Computed values

At the HSE06 on r2SCAN geometries level, a Ga atom (bonded to 4 O; 3.15 Å from the defect) at interstitial H (charge -1; as a hydroxyl; nearest metals Zn at 2.4 Å, Zn at 2.5 Å, In at 2.7 Å, In at 2.8 Å and Ga at 3.2 Å) in amorphous InGaZnO₄ quenched at 270 K/ps (remark: such values missed their lab check; a learned potential made the glass; metals trap two of the electrons, and in HSE06 such forms are almost never as stable as charge +1) shows a ⁷¹Ga quadrupole coupling constant (C_Q) of 16.3 MHz.